Computed values

## a-InGaZnO<sub>4</sub> at a low density of 5.24 g/cm³, In atom (bonded to 5 O; 3.29 Å from the defect) at an O vacancy (charge +2; the missing O was bonded to 1 In, 1 Ga and 1 Zn; nearest metals In at 2.2 Å, Zn at 2.7 Å, Ga at 2.8 Å, Zn at 3.0 Å and Zn at 3.2 Å)
r2SCAN results
remark: not checked against measurements; a learned potential made the glass; without the cell's charged background, about 0.2 eV higher per unit of positive charge; with the core hole its sign may differ
initial-state contribution to the In 1s binding energy shift from the average over In atoms in the defect-free film: 0.35 eV
ΔE<sub>B</sub>(In 1s, initial state) with respect to the same site in the defect-free cell: 0.16 eV